Calculated properties

hexagonal GaN, Ce_Ga center, BTE-RTA, T = 300 K, q = +1, n_def = 1e20 cm⁻³, carrier-phonon scattering not included by PBEsol (partly with r2SCAN force constants) + T-matrix and Boltzmann transport (remark: the same calculation in r2SCAN missed its lab check on dopants that give free carriers; the defect's scattering is probably a little low) => phonon frequency at 50% thermal conductivity accumulation 4.0 THz, phonon MFP at 50% thermal conductivity accumulation 140 nm
3C-SiC (F-43m), Mn_Si center, defect conc. 1E20/cm³, zero charge, 3 unpaired e⁻, temp. 300 K, relaxation-time approx. by HSE06 (partly with r2SCAN force constants) + T-matrix and Boltzmann transport (remark: the same calculation in r2SCAN missed its lab check; leaves out scattering by the defect's spin or reorientation; rough, as its electronic state depends on the k-points; rough, as a distortion around the defect is nearly unstable) => phonon frequency at 50% thermal conductivity accumulation 9.6 THz, phonon MFP at 50% thermal conductivity accumulation 37 nm
wurtzite ZnO (P6_3mc), Mo_Zn center, charge state +2, 2 unpaired electrons, free-carrier scattering neglected, defect concentration 1 × 10²⁰ cm⁻³, T = 300 K, RTA by r2SCAN + T-matrix and Boltzmann transport (remark: this method missed its lab check on dopants that give free carriers; the defect's scattering is probably a little low; leaves out scattering by the defect's spin or reorientation; rough, as an atom is too loosely held to be harmonic; its structure depends on the supercell's size) => phonon frequency at 50% thermal conductivity accumulation 2.4 THz, phonon MFP at 50% thermal conductivity accumulation 48 nm
beta-Ga2O3 (C2/m), Ni on Ga's site, octahedral Ga site, charge +1, no free-carrier scattering, 1e20 defects/cm³, 300 K, relaxation-time approximation by PBEsol (partly with r2SCAN force constants) + T-matrix and Boltzmann transport (remark: the same calculation in r2SCAN missed its lab check on dopants that give free carriers; the defect's scattering is probably a little low; the change in the bonds probably reaches beyond the atoms calculated) => phonon frequency at 50% thermal conductivity accumulation 2.1 THz, phonon MFP at 50% thermal conductivity accumulation 78 nm
zinc-blende AlP (F-43m), Ru_Al center, BTE-RTA, T = 300 K, q = +1, n_def = 1e20 cm⁻³, carrier-phonon scattering not included by PBEsol (partly with r2SCAN force constants) + T-matrix and Boltzmann transport (remark: the same calculation in r2SCAN missed its lab check on dopants that give free carriers; the defect's scattering is probably a little low) => phonon frequency at 50% thermal conductivity accumulation 2.1 THz, phonon MFP at 50% thermal conductivity accumulation 190 nm
zinc-blende GaAs (F-43m), Ni on Ga's site, neutral, 3 unpaired electrons, 1e20 defects/cm³, 300 K, relaxation-time approximation by r2SCAN + T-matrix and Boltzmann transport (remark: this method missed its lab check; leaves out scattering by the defect's spin or reorientation) => phonon frequency at 50% thermal conductivity accumulation 1.7 THz, phonon MFP at 50% thermal conductivity accumulation 180 nm
monoclinic HfO2 (P2_1/c), Co_Hf center, charge state -2, 3 unpaired electrons, free-carrier scattering neglected, defect concentration 1 × 10²⁰ cm⁻³, T = 300 K, RTA by r2SCAN + T-matrix and Boltzmann transport (remark: this method missed its lab check on dopants that give free carriers; the defect's scattering is probably a little low; leaves out scattering by the defect's spin or reorientation; the host's anharmonic force constants fit less well than usual) => phonon frequency at 50% thermal conductivity accumulation 2.2 THz, phonon MFP at 50% thermal conductivity accumulation 38 nm